Computed values

reaction Rh(acac)(cod)* → Rh(cyclo[CH2CH2CHCHCH2CHCHCH])(acac)* + H* on Rh(111) precovered with 23.5 B per nm², 1.57 nm² cell, acac: acetylacetonate, cod: 1,5-cyclooctadiene by harmonic transition-state theory on rev-vdW-DF2 (remark: this method missed its lab check on clean surfaces' barriers; the surface itself rearranges; an adsorbed state may be short-lived; the layer has a lower arrangement that the search missed; the search may have missed a lower arrangement of the layer; may be too fast, as any rise to the separated fragments isn't counted) => log10(kf/s⁻¹) at 200 °C -4.4, log10(kf/s⁻¹) at 300 °C -1.4, log10(kf/s⁻¹) at 400 °C 0.8
TiAlN2 [I41/amd], In hopping between interstitial positions, ordered alloy by r²SCAN => indium Bader net charge in the minimum-energy state 1.73 e, local magnetic moment on In in the most stable configuration 0.01 μB, defect-induced volume change upon relaxation, lowest-energy state 29.8 Å³, d_min(In-N) in the lowest-energy configuration 2.15 Å
(0001) surface of β-Si3N4 covered by 6.0 NH2 and 6.0 NH per nm², reaction N-SiCl3* + NH2 → N-SiCl2(NH2)* + Cl (ligand's substitution by a radical; following N-H* + SiCl4 → N-SiCl3* + HCl; the grafted Si is bonded to one NH of the surface), surface supercell of 1.50 nm² by HSE06-D3(BJ)//r2SCAN+rVV10 (remark: not checked against measurements) => reaction energy ΔE, separated reactants → separated products 0.08 eV, reaction energy ΔE, separated reactants → separated products, at the most favorable site found 0.02 eV
4H-SiC [P63mc], Ga on Si's site next to O on C's site, in its lowest form at each charge by HSE06 (remark: not checked against measurements) => ΔEf (q = -1, EF = E_VBM) at a hydrostatic volume change ΔV/V0 = -1.5% 146 meV, ΔEf (q = -1, EF = E_VBM) at a hydrostatic volume change ΔV/V0 = +1.5% -148 meV, change in defect formation energy at -2% biaxial strain in the (001) plane for charge state -1, with the Fermi level at the VBM 134 meV, change in defect formation energy at +2% biaxial strain in the (001) plane for charge state -1, with the Fermi level at the VBM -476 meV, formation enthalpy change of the defect in charge state -1 with uniaxial loading along [100] to -1% strain, preferred orientation, Fermi energy at the valence-band edge -118 meV, formation enthalpy change of the defect in charge state -1 with uniaxial loading along [100] to +1% strain, preferred orientation, Fermi energy at the valence-band edge -197 meV